Computed values

Crystal; Space group; Case; Functional; Remark; low-frequency dielectric constant
Li6O6Te; R-3, no. 148; -; GGA-PBEsol; doubtful; 6.1
BrNaO2; C2/c, no. 15; -; GGA-PBEsol; -; 5.8
GaO3Sc; P63/mmc, no. 194; -; GGA-PBEsol; -; 42.7
AsInO4; C2221, no. 20; -; GGA-PBEsol; doubtful: it relaxed to a cell whose proportions differ from the given one's by over 8%; 7.7
Cd2MgSe3; P3m1, no. 156; -; GGA-PBEsol; doubtful; 9.7
AlCl6Fr2K; Fm-3m, no. 225; -; GGA-PBEsol; -; 7.6
Ga2N4ScY; Pmm2, no. 25; -; GGA-PBEsol; -; 12.9
F3In; R-3c, no. 167; (0001) plane strained biaxially by +1.5%, remaining dimensions unchanged; GGA-PBEsol; -; 6.1